compound	symmetry	system	method	remark	result	observed
V6Si7As5	Cmm2	-	r2SCAN	-	net magnetization 0.00 Bohr magnetons per atom	-
LiNdS2	R-3m	P_S center	r²SCAN+rVV10, against HSE06's band edges	4f levels left out	dopant acceptor level above the VBM 1.10 eV; trap depth of the deepest defect level, relative to the nearest band edge 1.10 eV	-
rhombohedral copper scandium oxide	-	-	r2SCAN	-	mass per unit volume 4.59 g/cc; ΔE vs. competing phases 12 meV per atom; E_coh 5.98 eV per atom	-
VW8In	I4/mmm	-	PBEsol	-	atomic volume 16.3 Å³/atom	-
Ti3AlC	Pm-3m	-	r2SCAN	-	mass per unit volume 4.19 g/cc; ΔE vs. competing phases -10 meV per atom; E_coh 5.72 eV per atom; DOS(EF) 0.53 per eV per atom	-
Zr6TaAlC8	Fm-3m	-	r2SCAN	-	bulk modulus B 233 GPa	-
Sr2CuO3 (distrontium copper trioxide)	Immm	-	r²SCAN+U	-	G 61 GPa; Young's modulus of elasticity 154 GPa	-
ordered AgGaTe1.5Se0.5	C2	(001)-oriented surface	r²SCAN+rVV10	-	surface energy per unit area 0.45 J/m2	-
B1 magnesium telluride	-	without spin polarization	r²SCAN+rVV10	-	E_f -0.99 eV per atom	MgTe (wurtzite (B4), P63mc): formation enthalpy = -208 kJ/mol (298 K)
MgV6Cu7	C2/m	(001)-oriented surface	RPBE	on (001), C next to Cu, O to Cu and Mg	activation barrier Ea for dissociating gaseous CO2 on the surface, calculated with the RPBE functional 0.67 eV; ΔE‡(CO2* dissociation, RPBE) 0.93 eV; DFT-RPBE transition state energy for dissociative chemisorption of CO2 0.67 eV; E_ads(dissociated CO2, adjacent fragments, RPBE) 0.32 eV	-
Y4Ta12O35S	Cm	-	r²SCANh	-	atomic volume 12.5 Å³/atom	-
SrCa2SiO5	I4/mcm	(100)-oriented surface	r2SCAN	-	E_ads of H2O (r2SCAN) -0.97 eV	-
Zn3W3O8	R3m	-	r2SCAN	-	bulk modulus B 204 GPa	-
Mg7Zn2As2Te6	P-4m2	-	r²SCAN+rVV10	-	bulk modulus B 44 GPa	-
Ga2SiO5	Pnnm	(110)-oriented surface	r2SCAN	-	surface energy per unit area 0.67 J/m2	-
CuGe2As3	Cc	-	r2SCAN	-	atomic volume 22.0 Å³/atom	-